When a regular Si-N bond in the near-interface region between nitrided SiO<sub>2</sub> and the polar faces of 4H-SiC (0.3 Å into the amorphous SiO2 from interface 1, the Si face, (0001), of 4H-SiC against nitrided SiO2, total charge 0, reaction: Si-N + HF → Si-F + H-N) is calculated with r2SCAN + harmonic transition-state theory (remark: one path at one site in one model; an end point may not be fully relaxed; more than one step, with one saddle converged; only H's modes are counted, with one too many at the saddle; no tunnelling; not checked against measurements), the kinetic isotope effect on the reverse rate, hydrogen over deuterium (at 125 °C) is 1.0 and the kinetic isotope effect on the reverse rate, hydrogen over deuterium (at 400 °C) is 1.0.

When a threefold-coordinated In atom (two As neighbors, one O neighbor, one dangling bond) near the Al<sub>2</sub>O<sub>3</sub>/In-terminated InAs(001) interface (0.7 Å into the InAs from interface 2, the lower cation-terminated (001) face of InAs against Al2O3, total charge +1, reaction: In-H → bare In + H in a nearby bond) is calculated with r2SCAN + harmonic transition-state theory (remark: one path at one site in one model; may include a change elsewhere in the stack; only H's modes are counted, with one too many at the saddle; no tunnelling; not checked against measurements), the kinetic isotope effect on the reverse rate, hydrogen over deuterium (at 125 °C) is 1.0 and the kinetic isotope effect on the reverse rate, hydrogen over deuterium (at 400 °C) is 1.0.

We ran r2SCAN + harmonic transition-state theory on silicon dangling bond with two Si neighbors and one O neighbor, near the interface between Si(001) and HfO<sub>2</sub> (0.4 Å into the Si from interface 1, the upper (001) face of Si against HfO2, total charge +1, reaction: Si-H → bare Si + H in a nearby bond) (remark: one path at one site in one model; only H's modes are counted; no tunnelling; the same calculation in HSE06 missed its lab check) and found that its kinetic isotope effect on the reverse rate, hydrogen over deuterium (at 125 °C) is 1.8 and its kinetic isotope effect on the reverse rate, hydrogen over deuterium (at 400 °C) is 1.5.

We ran r2SCAN + harmonic transition-state theory on an O vacancy near the interface of Al2O3 on Al0.25Ga0.75N(0001) (1.1 Å into the amorphous Al2O3 from interface 1, the Ga face, (0001), of Al0.25Ga0.75N against Al2O3, total charge +2, reaction: H in the O vacancy + H on a nearby anion → the vacancy + H2) (remark: one path at one site in one model; only H's modes are counted, with one too many at the saddle; no tunnelling; not checked against measurements) and found that its kinetic isotope effect on the reverse rate, hydrogen over deuterium (at 125 °C) is 1.2 and its kinetic isotope effect on the reverse rate, hydrogen over deuterium (at 400 °C) is 1.2.

When silicon dangling bond with two Si neighbors and one O neighbor, near the interface between Si(001) and HfSiO<sub>4</sub> (0.7 Å into the Si from interface 1, the upper (001) face of Si against HfSiO4, total charge 0, reaction: Si-H + H′2 → Si-H′ + HH′) is calculated with r2SCAN + harmonic transition-state theory (remark: one path at one site in one model; the products have a lower arrangement; only H's modes are counted; no tunnelling; the same calculation in HSE06 missed its lab check), the kinetic isotope effect on the reverse rate, hydrogen over deuterium (at 125 °C) is 2.5 and the kinetic isotope effect on the reverse rate, hydrogen over deuterium (at 400 °C) is 2.1.